Relaxed structures from a DFT study of these cases:
- an O vacancy with 2 N in place of 2 O beside it near the interface of orthorhombic Hf0.5Zr0.5O2(100) on amorphous Al2O3
- an O vacancy near the interface of orthorhombic Hf0.5Zr0.5O2(100) on amorphous Al2O3

They can include metastable forms and reference structures, such as a clean host or a free molecule. Learned potentials proposed many of the starting structures, and made any amorphous part.

A periodic cell (Al54Hf25N2O178Zr25, charge +1, net moment 1 μB), relaxed in r2SCAN:
284
Lattice="11.3069 0 0 0.0483 11.343 0 0 0 24.4208" pbc="T T T"
O 6.202 1.577 0.102
O 7.134 3.964 0.066
O 3.639 8.163 0.085
O 7.519 8.693 0.131
O 4.52 10.734 0.083
O 1.435 3.397 0.184
O 4.701 4.465 0.228
O 8.672 6.104 0.246
O 10.094 10.097 0.372
O 8.933 2.139 0.454
O 11.174 6.475 0.549
O 1.846 10.987 0.51
Zr 6.432 11.089 0.974
Zr 4.159 6.38 1.067
Zr 1.927 1.637 1.161
Zr 8.867 4.23 1.21
Zr 11.112 8.363 1.254
Hf 1.098 5.055 1.443
Hf 5.545 3.028 1.472
Hf 7.557 7.208 1.535
Hf 3.274 9.714 1.46
Hf 9.882 0.616 1.557
O 3.806 1.802 1.803
O 8.191 10.93 1.965
O 10.673 4.02 2.082
O 1.573 8.585 2.062
O 5.94 6.146 2.239
O 9.463 7.911 2.431
O 0.427 1.124 2.507
O 2.818 5.624 2.535
O 5.104 10.2 2.471
O 7.316 3.393 2.573
O 6.081 1.195 2.7
O 3.887 7.985 2.719
O 1.649 3.382 2.797
O 8.372 5.658 2.83
O 10.604 10.249 2.83
O 0.398 6.375 3.122
O 7.112 8.531 3.124
O 2.66 10.928 3.11
O 9.399 1.763 3.202
O 4.885 3.914 3.228
Zr 4.365 0.629 3.734
Zr 8.829 9.653 3.724
Zr 11.165 2.884 3.805
Zr 2.133 7.415 3.797
Zr 6.591 5.12 3.895
Hf 7.565 1.835 4.087
Hf 3.086 4.071 4.134
Hf 9.898 6.36 4.09
Hf 5.34 8.645 4.102
Hf 0.822 10.891 4.096
O 3.182 2.003 4.631
O 0.949 8.849 4.632
O 7.716 11.106 4.616
O 10.012 4.329 4.664
O 5.443 6.607 4.703
O 0.156 1.267 5.137
O 2.422 5.813 5.14
O 9.222 8.087 5.1
O 4.694 10.382 5.13
O 6.946 3.519 5.199
O 5.803 1.298 5.361
O 1.327 3.535 5.423
O 8.103 5.826 5.402
O 3.56 8.119 5.373
O 10.365 10.367 5.393
O 8.854 2.014 5.816
O 11.135 6.554 5.822
O 6.624 8.838 5.815
O 2.089 11.065 5.833
O 4.357 4.28 5.851
Zr 1.978 1.771 6.431
Zr 8.758 4.079 6.425
Zr 4.226 6.36 6.425
Zr 11.016 8.626 6.389
Zr 6.516 10.9 6.395
Hf 10.004 0.613 6.707
Hf 0.974 5.132 6.733
Hf 7.765 7.417 6.73
Hf 3.258 9.682 6.748
Hf 5.5 2.858 6.761
O 3.805 1.702 7.318
O 10.597 3.977 7.293
O 6.086 6.251 7.254
O 1.547 8.535 7.274
O 8.348 10.794 7.267
O 0.471 1.101 7.747
O 2.739 5.644 7.733
O 7.267 3.411 7.771
O 9.539 7.937 7.768
O 5.051 10.171 7.809
O 6.199 1.128 8
O 8.453 5.67 8.006
O 3.907 7.94 7.999
O 10.681 10.189 7.984
O 1.625 3.372 8.075
O 9.418 1.773 8.452
O 4.903 3.972 8.509
O 0.378 6.251 8.466
O 7.167 8.517 8.481
O 2.684 10.771 8.498
Zr 6.62 5.17 9.026
Zr 2.115 7.364 9.002
Zr 8.889 9.711 9.027
Zr 4.439 0.523 9.077
Zr 11.113 2.868 9.064
Hf 0.83 10.835 9.29
Hf 7.621 1.885 9.377
Hf 3.103 3.964 9.394
Hf 9.889 6.381 9.357
Hf 5.363 8.612 9.407
O 5.373 6.56 9.837
O 0.895 8.783 9.887
O 7.835 11.207 9.929
O 3.222 1.946 10
O 10.037 4.358 9.975
O 0.161 1.212 10.321
O 7.024 3.607 10.35
O 2.429 5.696 10.283
O 9.27 8.118 10.424
O 8.077 5.887 10.57
O 3.465 8.04 10.636
O 10.307 10.438 10.595
O 5.782 1.388 10.676
O 4.584 10.317 10.659
O 1.313 3.469 10.762
O 8.883 2.055 11.143
O 6.707 8.861 11.075
O 11.122 6.606 11.192
O 1.952 10.89 11.152
O 4.366 4.235 11.25
Zr 6.551 10.856 11.533
Zr 1.881 1.53 11.558
Zr 4.12 6.294 11.622
Zr 11.023 8.764 11.607
Zr 8.632 4.145 11.657
Hf 0.882 5.094 11.906
Hf 7.906 7.396 11.959
Hf 9.989 0.632 12.114
Hf 3.238 9.509 12.077
Hf 5.298 2.694 12.168
O 5.957 6.708 12.357
O 10.491 4.159 12.62
O 8.409 10.722 12.691
O 3.419 2.039 12.802
O 2.404 6.061 12.79
O 1.398 8.579 12.828
O 0.373 1.619 12.941
O 7.047 3.298 12.966
O 8.276 5.679 13.146
O 9.654 8.077 13.123
O 10.956 10.367 13.13
O 5.868 0.656 13.191
N 3.831 7.894 13.523
N 4.715 9.229 13.671
Al 5.72 7.678 13.828
O 7.376 8.282 13.848
O 2.599 10.757 13.753
O 9.415 2.022 13.864
Al 10.984 2.986 13.878
O 1.405 3.933 13.865
Al 8.68 9.548 14.048
Al 2.041 7.264 14.108
Al 2.913 2.975 14.214
O 4.407 3.91 14.221
Al 1.04 10.025 14.173
Al 7.917 2.744 14.357
O 0.308 6.387 14.499
Al 10.191 7.398 14.725
Al 6.374 0.284 14.82
Al 7.681 5.745 14.802
Al 3.871 10.35 14.875
O 5.915 6.257 14.968
Al 4.432 5.279 15.271
O 1.436 8.534 15.309
O 7.704 10.476 15.289
O 7.004 1.766 15.442
Al 0.972 4.958 15.405
O 2.721 5.902 15.438
O 9.994 9.083 15.41
O 10.867 3.781 15.523
O 8.102 4.129 15.462
O 2.314 2.183 15.581
O 8.917 6.653 15.69
O 0.702 11.048 15.662
O 4.922 0.082 15.771
O 3.275 9.847 16.434
Al 1.557 0.999 16.514
Al 9.479 3.85 16.6
Al 10.997 9.964 16.611
Al 2.156 8.65 16.94
O 4.436 4.988 17.032
Al 8.171 10.213 16.974
Al 7.317 1.937 17.147
O 1.122 5.179 17.242
O 9.06 2.257 17.296
Al 4.32 10.963 17.429
Al 2.846 5.683 17.535
O 6.879 6.246 17.518
Al 8.733 6.798 17.539
O 7.913 8.554 17.532
O 9.764 10.857 17.463
O 7.232 0.245 17.729
O 2.744 0.577 17.798
O 0.412 1.397 17.803
O 9.518 5.091 17.806
O 2.979 7.411 17.85
O 5.355 9.386 17.762
O 6.412 3.144 17.889
Al 6.305 7.916 17.875
O 0.753 9.257 17.862
Al 5.926 4.772 17.962
O 10.345 7.319 18.097
Al 10.056 1.129 18.303
Al 11.229 5.763 18.469
O 4.986 0.079 19.063
Al 1.625 1.071 19.168
Al 11.306 8.332 19.269
O 3.094 5.403 19.368
Al 6.972 0.108 19.467
O 1.013 6.892 19.462
O 5.602 7.665 19.523
Al 5.042 9.409 19.553
O 1.685 2.846 19.739
O 5.821 4.928 19.722
O 10.197 2.165 19.798
O 8.177 6.646 19.838
Al 2.743 7.232 19.802
O 8.84 0.215 19.923
O 3.312 9.093 19.9
O 10.817 4.784 19.955
O 0.527 11.166 19.986
O 9.849 8.883 20.207
O 6.812 1.623 20.33
O 4.438 2.797 20.306
O 8.087 3.72 20.318
Al 3.054 3.89 20.26
Al 9.096 5.115 20.342
Al 0.108 3.215 20.445
Al 6.455 6.404 20.37
O 6.534 10.04 20.36
O 2.756 0.51 20.471
Al 4.429 1.041 20.453
Al 6.241 3.357 20.527
Al 8.608 2.009 20.639
Al 2.081 10.211 20.743
Al 10.261 10.593 20.672
O 0.902 8.873 20.94
Al 8.972 7.684 21.277
O 3.046 7.144 21.755
O 9.263 5.971 21.86
O 5.004 0.264 21.953
O 2.534 4.285 21.951
O 0.243 2.75 22.144
O 6.368 6.24 22.091
O 7.747 8.675 22.07
Al 6.347 10.284 22.111
O 6.244 3.479 22.317
O 8.766 2.083 22.391
Al 0.308 8.122 22.424
O 2.8 10.089 22.406
O 10.328 10.607 22.408
O 0.486 6.364 22.473
O 5.305 8.869 22.503
Al 2.141 5.886 22.664
Al 3.605 8.541 22.781
Al 1.819 2.97 22.94
O 9.908 8.046 22.933
Al 3.659 0.12 23.13
Al 6.584 7.771 23.135
O 2.762 1.589 23.376
Al 10.21 2.464 23.438
Al 6.05 4.951 23.431
Al 8.852 9.595 23.443
O 7.462 10.878 23.37
Al 7.352 2.464 23.465
Al 10.126 5.989 23.457
O 0.849 8.958 23.834
Al 0.275 10.697 23.824
O 10.095 4.2 23.856
O 11.165 1.111 24.261
O 2.437 5.828 24.384
O 5.951 6.666 24.354

A periodic cell (Al54Hf25N2O178Zr25, charge +4, net moment 2 μB), relaxed in r2SCAN:
284
Lattice="11.3069 0 0 0.0483 11.343 0 0 0 24.4208" pbc="T T T"
O 6.213 1.571 0.103
O 7.125 3.964 0.075
O 3.643 8.173 0.092
O 7.488 8.732 0.146
O 4.518 10.743 0.087
O 1.429 3.414 0.181
O 4.697 4.471 0.229
O 8.658 6.127 0.231
O 8.935 2.151 0.443
O 10.089 10.119 0.368
O 1.836 10.995 0.528
O 11.162 6.487 0.552
Zr 6.438 11.068 0.947
Zr 1.918 1.65 1.15
Zr 4.151 6.38 1.056
Zr 8.861 4.248 1.183
Zr 11.104 8.382 1.238
Hf 1.085 5.063 1.428
Hf 9.875 0.626 1.539
Hf 5.539 3.018 1.454
Hf 7.543 7.221 1.521
Hf 3.261 9.718 1.452
O 3.798 1.795 1.819
O 8.188 10.935 1.98
O 10.658 4.026 2.086
O 1.557 8.587 2.071
O 5.923 6.172 2.248
O 9.452 7.914 2.428
O 0.412 1.125 2.504
O 2.804 5.624 2.535
O 5.091 10.194 2.476
O 7.305 3.393 2.573
O 6.075 1.187 2.697
O 3.868 7.982 2.728
O 1.638 3.376 2.786
O 8.36 5.66 2.817
O 10.605 10.238 2.819
O 0.386 6.366 3.136
O 7.102 8.531 3.137
O 2.649 10.919 3.123
O 9.387 1.756 3.207
O 4.876 3.914 3.224
Zr 4.35 0.626 3.705
Zr 8.82 9.655 3.695
Zr 11.147 2.882 3.775
Zr 2.117 7.406 3.781
Zr 6.579 5.113 3.861
Hf 7.547 1.826 4.059
Hf 3.07 4.069 4.104
Hf 9.878 6.361 4.063
Hf 5.322 8.637 4.082
Hf 0.81 10.882 4.07
O 3.16 1.999 4.633
O 7.704 11.097 4.634
O 9.99 4.324 4.668
O 5.432 6.598 4.716
O 0.94 8.842 4.651
O 0.141 1.255 5.132
O 2.406 5.802 5.145
O 9.205 8.08 5.101
O 4.676 10.37 5.137
O 6.928 3.513 5.199
O 5.782 1.289 5.359
O 1.291 3.535 5.406
O 8.076 5.821 5.392
O 3.542 8.102 5.389
O 10.335 10.357 5.382
O 8.834 2.009 5.82
O 11.111 6.547 5.829
O 6.597 8.828 5.837
O 2.068 11.053 5.839
O 4.332 4.269 5.852
Zr 1.942 1.763 6.373
Zr 8.741 4.071 6.38
Zr 4.218 6.338 6.398
Zr 10.998 8.613 6.355
Zr 6.493 10.884 6.362
Hf 9.972 0.597 6.67
Hf 5.493 2.856 6.719
Hf 0.954 5.128 6.7
Hf 7.743 7.401 6.7
Hf 3.246 9.671 6.723
O 3.776 1.707 7.302
O 10.565 3.984 7.304
O 6.072 6.234 7.27
O 1.526 8.53 7.31
O 8.319 10.787 7.294
O 0.431 1.095 7.743
O 2.716 5.625 7.74
O 7.26 3.381 7.785
O 9.51 7.921 7.776
O 5.037 10.167 7.831
O 6.141 1.122 8.017
O 1.583 3.353 8.046
O 8.441 5.645 8
O 3.888 7.922 8.032
O 10.672 10.153 7.968
O 9.39 1.733 8.467
O 4.896 3.961 8.494
O 0.361 6.262 8.482
O 7.155 8.484 8.512
O 2.67 10.797 8.475
Zr 4.359 0.573 8.998
Zr 11.059 2.868 9.023
Zr 6.633 5.119 8.991
Zr 2.085 7.37 8.987
Zr 8.878 9.678 8.985
Hf 0.781 10.889 9.235
Hf 3.064 3.98 9.289
Hf 9.855 6.351 9.331
Hf 7.59 1.859 9.366
Hf 5.35 8.578 9.383
O 5.396 6.521 9.836
O 3.19 1.974 9.922
O 7.725 11.136 9.929
O 9.988 4.329 9.992
O 1.021 8.856 9.999
O 0.125 1.236 10.337
O 2.43 5.692 10.277
O 6.991 3.562 10.396
O 9.266 8.081 10.439
O 8.049 5.854 10.591
O 4.688 10.326 10.576
O 10.287 10.42 10.554
O 5.779 1.307 10.678
O 3.533 8.016 10.709
O 1.302 3.529 10.766
O 2.012 11.04 11.011
O 6.67 8.833 11.129
O 8.85 1.992 11.152
O 4.368 4.154 11.206
O 11.162 6.599 11.184
Zr 1.864 1.661 11.52
Zr 4.161 6.144 11.493
Zr 10.993 8.738 11.589
Zr 6.623 10.827 11.586
Zr 8.656 4.105 11.67
Hf 3.07 9.634 11.845
Hf 0.928 5.159 11.943
Hf 7.867 7.362 11.959
Hf 10.032 0.633 12.112
Hf 5.373 2.659 12.12
O 5.832 6.698 12.438
O 3.481 1.991 12.726
O 10.574 4.167 12.657
O 8.424 10.688 12.716
O 2.546 6.094 12.82
O 1.51 8.525 12.812
O 0.411 1.606 12.943
O 7.086 3.243 12.989
O 11.003 10.296 13.041
O 9.591 8.026 13.115
O 5.868 0.575 13.215
O 8.236 5.653 13.154
O 2.505 10.777 13.56
N 4.44 9.354 13.698
O 9.47 1.988 13.825
O 7.266 8.335 13.843
Al 11.024 2.962 13.917
Al 5.779 7.486 13.984
O 1.523 3.766 14.072
N 4.053 8.194 14.123
Al 8.669 9.495 14.082
Al 2.994 2.759 14.247
Al 2.065 7.216 14.172
Al 1.036 9.954 14.155
Al 7.976 2.676 14.367
O 4.437 3.724 14.35
O 0.339 6.335 14.439
Al 10.18 7.325 14.709
Al 7.727 5.612 14.846
Al 6.42 0.224 14.852
Al 3.58 11.13 14.895
O 5.949 6.049 14.998
O 2.662 1.403 15.3
Al 4.421 5.133 15.337
O 1.481 8.51 15.3
O 7.733 10.422 15.32
O 7.091 1.695 15.44
Al 1.007 4.946 15.445
O 2.766 5.905 15.398
O 10.022 9.017 15.352
O 8.193 4.041 15.47
O 10.906 3.757 15.564
O 0.617 10.988 15.603
O 8.895 6.629 15.688
O 4.998 0.132 15.829
O 3.064 10.217 16.376
Al 1.632 0.717 16.587
Al 10.955 9.903 16.597
Al 9.526 3.807 16.666
Al 2.221 8.768 16.91
Al 8.149 10.211 17.027
O 4.384 4.951 17.092
Al 7.347 1.925 17.154
O 1.159 5.217 17.244
O 9.094 2.218 17.332
O 6.835 6.262 17.512
O 7.858 8.554 17.537
O 9.759 10.813 17.467
Al 4.353 11.028 17.467
Al 2.859 5.766 17.604
Al 8.7 6.811 17.586
O 7.214 0.24 17.747
O 5.243 9.389 17.735
O 0.46 1.333 17.76
O 6.434 3.169 17.812
O 9.534 5.11 17.804
O 3.033 7.503 17.789
O 0.779 9.297 17.834
O 2.843 0.746 17.909
Al 6.238 7.93 17.872
Al 5.917 4.773 17.979
O 10.342 7.364 18.063
Al 10.1 1.085 18.337
Al 11.236 5.812 18.462
O 5.006 0.074 19.112
Al 1.647 1.157 19.211
Al 11.317 8.377 19.247
O 3.118 5.494 19.409
O 1.04 6.947 19.409
Al 7.002 0.131 19.495
O 5.588 7.697 19.53
Al 5.043 9.454 19.569
O 1.701 2.929 19.725
O 5.836 4.936 19.729
O 10.253 2.206 19.781
O 8.184 6.67 19.799
O 8.891 0.253 19.893
Al 2.744 7.309 19.855
O 3.309 9.145 19.911
O 10.833 4.846 19.955
O 0.536 11.206 19.977
O 9.856 8.91 20.197
O 6.852 1.656 20.321
O 4.458 2.829 20.306
O 8.109 3.749 20.306
Al 3.088 3.949 20.269
Al 9.106 5.149 20.336
Al 6.457 6.428 20.364
O 6.575 10.042 20.354
O 2.746 0.573 20.535
Al 4.428 1.074 20.47
Al 0.129 3.282 20.453
Al 6.266 3.376 20.549
Al 8.653 2.051 20.622
Al 10.284 10.613 20.679
Al 2.079 10.261 20.761
O 0.908 8.904 20.93
Al 8.976 7.716 21.27
O 3.032 7.189 21.77
O 9.251 6.008 21.85
O 5.025 0.28 21.952
O 2.558 4.318 21.959
O 0.268 2.788 22.143
O 6.366 6.256 22.085
O 7.749 8.69 22.081
Al 6.363 10.292 22.106
O 6.264 3.486 22.327
O 8.791 2.103 22.378
Al 0.311 8.149 22.418
O 2.795 10.121 22.423
O 10.342 10.622 22.409
O 0.481 6.387 22.464
O 5.304 8.889 22.497
Al 2.137 5.914 22.667
Al 3.604 8.576 22.794
Al 1.845 2.996 22.941
O 9.912 8.069 22.938
Al 3.676 0.148 23.128
Al 6.574 7.782 23.131
O 2.779 1.613 23.403
Al 10.231 2.487 23.425
Al 6.055 4.958 23.428
Al 10.121 6.018 23.445
Al 8.856 9.613 23.439
O 7.475 10.9 23.363
Al 7.374 2.459 23.466
O 10.093 4.224 23.85
O 0.853 8.973 23.837
Al 0.284 10.716 23.822
O 11.175 1.131 24.258
O 2.426 5.846 24.387
O 5.951 6.671 24.354

A periodic cell (Al54Hf25N2O178Zr25, charge +3, net moment 1 μB), relaxed in r2SCAN:
284
Lattice="11.3069 0 0 0.0483 11.343 0 0 0 24.4208" pbc="T T T"
O 6.212 1.575 0.106
O 7.128 3.966 0.075
O 3.645 8.172 0.09
O 7.5 8.72 0.14
O 4.522 10.741 0.087
O 1.433 3.412 0.184
O 4.7 4.469 0.231
O 8.662 6.123 0.228
O 8.937 2.151 0.447
O 10.092 10.114 0.367
O 11.165 6.484 0.547
O 1.842 10.996 0.523
Zr 6.438 11.076 0.96
Zr 4.155 6.381 1.06
Zr 1.922 1.65 1.157
Zr 8.866 4.246 1.189
Zr 11.107 8.375 1.241
Hf 1.089 5.063 1.433
Hf 9.878 0.624 1.547
Hf 5.544 3.023 1.463
Hf 7.55 7.217 1.524
Hf 3.266 9.717 1.455
O 3.802 1.798 1.816
O 8.191 10.934 1.975
O 10.664 4.022 2.086
O 1.564 8.583 2.065
O 5.932 6.163 2.245
O 9.458 7.913 2.426
O 0.418 1.125 2.508
O 2.81 5.623 2.534
O 5.096 10.196 2.474
O 7.312 3.393 2.577
O 6.078 1.19 2.702
O 3.876 7.981 2.722
O 1.642 3.377 2.79
O 8.367 5.66 2.819
O 10.605 10.242 2.822
O 0.39 6.366 3.13
O 7.107 8.53 3.131
O 2.653 10.92 3.12
O 9.391 1.756 3.21
O 4.881 3.914 3.229
Zr 4.355 0.625 3.716
Zr 8.826 9.652 3.705
Zr 11.153 2.881 3.788
Zr 2.122 7.407 3.785
Zr 6.588 5.112 3.873
Hf 7.554 1.826 4.074
Hf 3.076 4.066 4.115
Hf 9.887 6.356 4.075
Hf 5.33 8.635 4.086
Hf 0.813 10.883 4.08
O 3.167 1.998 4.634
O 0.938 8.841 4.639
O 7.706 11.096 4.628
O 9.996 4.32 4.672
O 5.442 6.597 4.715
O 0.145 1.256 5.139
O 2.412 5.802 5.143
O 9.21 8.077 5.098
O 4.684 10.37 5.13
O 6.933 3.513 5.207
O 5.789 1.289 5.367
O 1.302 3.53 5.411
O 8.087 5.816 5.398
O 3.548 8.104 5.373
O 10.341 10.358 5.387
O 8.837 2.004 5.829
O 11.12 6.545 5.826
O 6.606 8.826 5.83
O 2.076 11.054 5.835
O 4.338 4.266 5.858
Zr 1.95 1.762 6.394
Zr 8.747 4.065 6.404
Zr 4.219 6.341 6.405
Zr 11.002 8.614 6.366
Zr 6.5 10.884 6.372
Hf 9.984 0.596 6.693
Hf 5.495 2.853 6.74
Hf 0.959 5.123 6.714
Hf 7.746 7.396 6.71
Hf 3.255 9.67 6.723
O 3.782 1.694 7.31
O 10.576 3.965 7.309
O 6.072 6.228 7.274
O 1.539 8.529 7.28
O 8.321 10.79 7.292
O 2.725 5.624 7.737
O 0.449 1.089 7.753
O 7.263 3.379 7.795
O 9.515 7.921 7.768
O 5.044 10.167 7.817
O 6.146 1.118 8.024
O 8.437 5.642 8.008
O 3.899 7.923 8.001
O 10.67 10.164 7.973
O 1.607 3.351 8.056
O 9.399 1.729 8.48
O 4.899 3.95 8.511
O 0.364 6.245 8.466
O 7.156 8.485 8.5
O 2.678 10.785 8.479
Zr 4.372 0.552 9.019
Zr 11.093 2.848 9.043
Zr 6.618 5.128 9.019
Zr 2.091 7.37 8.981
Zr 8.878 9.683 9.001
Hf 3.075 3.983 9.337
Hf 9.865 6.359 9.332
Hf 0.806 10.847 9.266
Hf 7.595 1.853 9.378
Hf 5.353 8.566 9.382
O 5.371 6.525 9.849
O 0.91 8.807 9.904
O 7.714 11.132 9.934
O 3.225 1.957 9.964
O 10.039 4.33 10.008
O 0.149 1.206 10.348
O 2.421 5.699 10.272
O 6.981 3.557 10.402
O 9.249 8.086 10.42
O 8.074 5.83 10.588
O 3.48 8.023 10.632
O 4.708 10.305 10.56
O 10.265 10.438 10.571
O 5.782 1.306 10.685
O 1.326 3.469 10.745
O 8.857 2.003 11.149
O 11.123 6.606 11.15
O 6.689 8.818 11.124
O 2.015 10.937 11.071
O 4.359 4.224 11.24
Zr 1.887 1.557 11.542
Zr 4.128 6.246 11.587
Zr 10.989 8.755 11.584
Zr 6.597 10.811 11.597
Zr 8.663 4.1 11.681
Hf 0.88 5.127 11.841
Hf 7.893 7.342 11.963
Hf 3.199 9.526 12.006
Hf 10.027 0.64 12.13
Hf 5.353 2.698 12.091
O 5.928 6.646 12.398
O 10.579 4.159 12.654
O 8.41 10.697 12.723
O 3.477 2.017 12.757
O 2.416 5.997 12.801
O 1.394 8.527 12.795
O 0.413 1.621 12.955
O 7.062 3.251 12.979
O 9.638 8.031 13.105
O 10.979 10.34 13.078
O 5.849 0.561 13.22
O 8.281 5.631 13.173
N 3.891 8.009 13.503
N 4.701 9.17 13.504
O 2.566 10.72 13.629
O 9.448 2.037 13.836
Al 11.021 2.981 13.937
Al 5.738 7.631 13.873
O 7.368 8.249 13.856
Al 2.028 7.217 14.099
Al 8.687 9.495 14.068
Al 1.038 9.947 14.148
O 1.497 3.743 14.168
Al 3 2.81 14.265
Al 7.947 2.728 14.376
O 4.429 3.798 14.354
O 0.315 6.357 14.487
Al 10.166 7.329 14.711
Al 6.421 0.222 14.842
Al 7.671 5.706 14.838
O 5.894 6.216 14.986
Al 3.554 11.198 14.962
O 2.658 1.446 15.33
Al 4.411 5.235 15.309
O 1.526 8.518 15.273
O 7.724 10.408 15.314
O 7.093 1.696 15.434
O 2.745 5.954 15.404
O 10.028 9.024 15.363
O 8.092 4.101 15.493
Al 0.975 4.968 15.456
O 10.834 3.808 15.572
O 0.644 10.996 15.619
O 8.897 6.634 15.714
O 5.005 0.154 15.842
O 3.126 10.171 16.379
Al 1.588 0.786 16.593
Al 10.959 9.917 16.598
Al 9.456 3.857 16.662
Al 2.224 8.76 16.892
Al 8.15 10.212 17.017
Al 7.319 1.928 17.149
O 4.391 4.985 17.066
O 9.06 2.252 17.336
O 1.154 5.212 17.257
O 6.836 6.258 17.513
O 9.758 10.836 17.456
Al 4.354 11.01 17.476
Al 2.857 5.772 17.579
Al 8.701 6.819 17.593
O 7.864 8.559 17.552
O 7.214 0.241 17.746
O 5.264 9.392 17.749
O 0.434 1.379 17.773
O 6.394 3.151 17.836
O 3.028 7.507 17.806
O 0.779 9.288 17.824
O 2.806 0.71 17.903
O 9.499 5.114 17.857
Al 6.243 7.925 17.868
Al 5.907 4.773 17.967
O 10.346 7.357 18.077
Al 10.07 1.116 18.328
Al 11.242 5.811 18.475
O 5 0.083 19.112
Al 1.636 1.149 19.219
Al 11.322 8.377 19.247
O 3.117 5.485 19.394
O 1.043 6.948 19.422
Al 6.997 0.134 19.492
O 5.586 7.692 19.53
Al 5.049 9.446 19.575
O 1.699 2.92 19.732
O 5.832 4.938 19.723
O 10.241 2.209 19.791
O 8.177 6.68 19.8
Al 2.755 7.304 19.837
O 8.884 0.256 19.891
O 3.315 9.145 19.916
O 10.844 4.842 19.962
O 0.536 11.204 19.975
O 9.857 8.913 20.193
O 6.845 1.654 20.329
O 4.452 2.829 20.31
O 8.103 3.751 20.306
Al 3.083 3.948 20.265
Al 9.107 5.149 20.306
Al 6.456 6.425 20.363
O 6.571 10.048 20.359
O 2.745 0.571 20.536
Al 4.427 1.075 20.477
Al 0.127 3.277 20.459
Al 6.26 3.378 20.543
Al 8.643 2.053 20.628
Al 10.282 10.616 20.675
Al 2.084 10.257 20.763
O 0.907 8.908 20.932
Al 8.976 7.714 21.264
O 9.26 6.002 21.833
O 3.038 7.185 21.765
O 5.022 0.28 21.958
O 2.555 4.317 21.957
O 0.268 2.78 22.147
O 6.37 6.253 22.084
O 7.751 8.689 22.077
Al 6.362 10.295 22.111
O 6.262 3.487 22.326
O 8.788 2.102 22.383
Al 0.312 8.147 22.416
O 2.799 10.118 22.424
O 10.341 10.625 22.407
O 0.485 6.387 22.463
O 5.307 8.887 22.497
Al 2.141 5.915 22.666
Al 3.608 8.571 22.792
Al 1.846 2.996 22.944
O 9.912 8.066 22.931
Al 3.673 0.145 23.134
Al 6.58 7.78 23.131
O 2.781 1.613 23.401
Al 10.229 2.483 23.43
Al 6.056 4.958 23.43
Al 10.121 6.013 23.437
Al 8.856 9.609 23.441
O 7.475 10.897 23.368
Al 7.371 2.463 23.469
O 10.094 4.221 23.848
O 0.853 8.972 23.835
Al 0.283 10.713 23.824
O 11.174 1.127 24.262
O 2.43 5.844 24.386
O 5.951 6.671 24.352
